DFT results

## Te + Hg system (two neutral atoms in free space), Φ = V/V_C, with V_C the bare-nucleus Coulomb repulsion, lowest electronic state found
scalar-relativistic r²SCAN results
remark: not checked against measurements
screening function at an interatomic distance of 1.5 Å: 0.000982
screening function at an interatomic distance of 1.6 Å: 0.000676
screening function at an interatomic distance of 1.8 Å: 0.000304
screening function at an interatomic distance of 2 Å: 0.000119
screening function at an interatomic distance of 2.2 Å: 3.2e-05
screening function at an interatomic distance of 2.4 Å: -1.28e-06

## monoclinic hafnia in P2_1/c, #14, phosphorus dopant on a hafnium site (PHf), M_tot = 1 μ_B at q = 0, M_tot = 0 μ_B at q = -1
r2SCAN results
remark: one charge is never the lowest (negative U); the host also self-traps holes; such barriers missed their lab check, and real ones can be far lower
classical activation energy for hole capture at charge -1, from the CC diagram: 0.24 eV
E_b (Marcus), hole capture, q = -1: 0.13 eV

## the reaction Mo(cyclo[C(CH2)CHCHCHCHCH])(PhMe)* → Mo(PhMe)* + cyclo[C(CH2)CHCHCHCHCH]* on Mo(110)
r²SCAN+rVV10//rev-vdW-DF2 results
remark: the same calculation in rev-vdW-DF2 missed its lab check; the saddle has no imaginary mode on a rigid slab; the barrier may be far too high, as the path may not begin at the reactant's lowest pose
transition-state energy relative to the adsorbed reactant: 1.58 eV

## alpha-quartz silicon dioxide in P3_221, #154, silver dopant on a silicon site (AgSi), charge 0, spin 1/2, about C2 symmetry, nucleus: O with 1 Si at 1.61 Å and 1 Ag at 1.89 Å, 2.83 Å from the atom with the most spin, mean of 2 alike
PBEsol on HSE06 geometries results
remark: HSE06, which gave the structure, may spread the hole too far
¹⁷O isotropic hyperfine coupling constant: -10.0 MHz
anisotropic ¹⁷O hyperfine coupling constant b (A∥ = a + 2b): 4.25 MHz
nuclear quadrupole coupling constant of ¹⁷O: -7.42 MHz
local spin population from Voronoi analysis: 0.008 electrons

## CH3N(CH2)NH2(ads) → CH2N(CH2)NH2(ads) + H(ads) on the Ir(111) surface
harmonic transition-state theory on optB88-vdW//rev-vdW-DF2 results
remark: the same calculation in rev-vdW-DF2 missed its lab check on barriers
log10(k_f/s⁻¹) at 200 °C: 5.9
log10(k_f/s⁻¹) at 300 °C: 7.2
log10(k_f/s⁻¹) at 400 °C: 8.1
log₁₀(k_−1/s⁻¹), reverse step, per site with θ = 1 for each reacting adsorbate, T = 300 °C: 4.5

## intact Hf–O bond near the amorphous HfO2/amorphous Al2O3 interface, 1.3 Å into the amorphous HfO2 from interface 1, total charge 0, reaction: Hf-O + H2 → Hf-H + H-O
r2SCAN results
remark: one path at one site in one model; the bonds that change differ from those named; not checked against measurements
energy change from the isolated neutral site and gaseous H2 to the initial state: 1.23 eV
transition-state energy relative to the isolated neutral site and gas-phase H2: 1.36 eV
energy of the final state with respect to the neutral site plus free H2: 0.60 eV

## Sc-doped wurtzite GaN with Sc on 50% of cation sites, (0001) layer under equibiaxial strain of -3%, one Ga24Sc24N48 special quasi-random cell, domain-wall-free polarity inversion through the h-BN-like layered structure
r²SCAN+rVV10 results
remark: not checked against measurements
ferroelectric switching barrier: 365.6 meV per formula unit
ΔE between final and initial polarization states, E_final − E_initial, with dopants kept on their original sites: 0.9 meV per formula unit

## gas-phase reaction SbH2(iBu) → SbH2 + iBu
r²SCAN-D4//PBE0-D3(BJ) results
bond dissociation energy at 298 K (as an enthalpy): 205.1 kJ mol⁻¹

## Co at the Σ5 (001) twist GB in fcc Cu, areal solute density 1/0.64 nm⁻²
r2SCAN results
remark: not checked against measurements
solute segregation energy at the as-cleaved fracture surface, no redistribution to more stable sites, relative to a substitutional site in bulk Cu (negative means attraction to the surface): 0.11 eV

## gas-phase dissociative ionization e⁻ + Si(OH)(OMe)3 → Si(OH)(OMe)2⁺ + OCH3 + 2 e⁻
PBE0-D3(BJ)//ωB97X-D3(BJ) results
remark: not checked against measurements
thermochemical threshold at 0 K: 11.37 eV

## reaction HCOOH* → HCO* + OH* on Ru(0001) precovered with 1.3 (EtCp) per nm², A = 1.59 nm²
rev-vdW-DF2 results
remark: not checked against measurements; an adsorbed state may be short-lived
energy change of the surface reaction, each species adsorbed on its own: -0.64 eV

## Al3Zr in I4/mmm, Ru on Al's site, the 4d Al site, D023 structure
r²SCAN + defect scattering theory results
remark: not checked against measurements
direction-averaged residual resistivity per atomic percent in the dilute limit: 63.6 μΩ cm per at.%
a-axis residual resistivity per atomic percent in the dilute limit: 43.4 μΩ cm per at.%
c-axis residual resistivity per atomic percent in the dilute limit: 104 μΩ cm per at.%

## bare C54-TiSi2(001), MoO2Cl2 adsorbed on a full inhibitor layer of (dimethylamino)trimethylsilane (bound by SiMe3(NMe2) → SiC3H9* + C2H6N*; 1.3 per nm²), less one molecule per cell,, 1.57 nm² cell
transition-state theory on optB88-vdW//r²SCAN+rVV10 results
remark: not checked against measurements; its electronic state is in doubt; the slab has a lower form; with estimated vibrations
Arrhenius activation energy of molecular desorption at 400 °C: 5.02 eV
log10 k_des (k_des in s⁻¹) for desorption of the intact molecule at 250 °C: -30.5
log10 k_des (k_des in s⁻¹) for desorption of the intact molecule at 400 °C: -19.7
log10 k_des (k_des in s⁻¹) for desorption of the intact molecule at 550 °C: -12.9

## bimolecular gas-phase exchange RhCl(PF3)2 + BH3 → RhH(PF3)2 + BH2Cl
ωB97X-D3(BJ) results
newly formed Rh–H bond distance in product 1: 1.63 angstrom
Rh-H Mayer BO (bond formed, product 1): 0.71
Hirshfeld charge of Rh in the first product: 0.07 e

## clean tungsten (110) surface, tricarbonyl(cycloheptatriene)molybdenum adsorbed on a full inhibitor layer of trimethoxy(propyl)silane (bound by Si(nPr)(OMe)3 → SiC5H13O2* + CH2O* + ½ H2; 2.0 per nm²), lateral cell area 1.48 nm², under 10 Pa of gas
transition-state theory on rev-vdW-DF2//r²SCAN+rVV10 results
remark: not checked against measurements; with estimated vibrations
log10 θ_mol,eq (fractional, non-reactive) at 250 °C: -7.4

## H–Si(110) (one Si–H bond per top-layer atom), C atom (in C2H5O2; bonded to H, 2 O and C) of reacted acetic acid (turned into C2H5O2 (with H from the slab, on Si)), surface coverage 0.80 nm⁻²
PBEsol ΔSCF on r²SCAN+rVV10 geometries results
remark: other products may be lower
C 1s BE (vs. E_vac of the adsorbate-free surface, one-point calibration to experiment): 292.54 eV